When an isolated Nb adatom at the A-type step (square microfacet) of Ir(111) is calculated with transition-state theory on PBEsol with r2SCAN+rVV10's prefactor (remark: the same calculation in r2SCAN+rVV10 missed its lab check on barriers; the prefactor is assumed, and may be tenfold off), the per-path rate constant for interlayer exchange down the step at 25 °C is 2.8 s⁻¹, the per-path rate constant for interlayer exchange down the step at 100 °C is 740 s⁻¹, the per-path rate constant for interlayer exchange down the step at 250 °C is 430000 s⁻¹ and the per-path rate constant for interlayer exchange down the step at 400 °C is 1.5e+07 s⁻¹.

When an individual Al adatom at the Hf(0001) B-step with triangular microfacets is calculated with transition-state theory on RPBE with PBEsol's prefactor (remark: the same calculation in r2SCAN+rVV10 missed its lab check on barriers; the program warned about an electronic state; the prefactor is assumed, and may be tenfold off), the per-path rate constant for interlayer exchange down the step at 25 °C is 1.3e+09 s⁻¹, the per-path rate constant for interlayer exchange down the step at 100 °C is 7.1e+09 s⁻¹, the per-path rate constant for interlayer exchange down the step at 250 °C is 4.7e+10 s⁻¹ and the per-path rate constant for interlayer exchange down the step at 400 °C is 1.3e+11 s⁻¹.